Calculated properties

## (101) surface of α-cristobalite SiO<sub>2</sub> with 4.9 Q³ silanols/nm², band of the Si-O stretch of O bonded to Hf and Si (mixed with the Hf-O stretch of O bonded to Hf and Si; one mode per cell) at the reacting site before the step Hf-O-H* + SiH(NMe2)3 → Hf-O-SiH(NMe2)2* + HNMe2 (earlier: HfCl4 binds at O-H and loses Cl as HCl, then H2O replaces the grafted group's Cl with OH, releasing HCl (three times)), 1.6 nm² cell
r2SCAN+rVV10 results
bond length averaged over the stretching bonds: 1.608 Å
interatomic force constant along the bond axis, from the Cartesian Hessian: 26.6 eV/Å²
band composition (share of the assigned motion): 50 %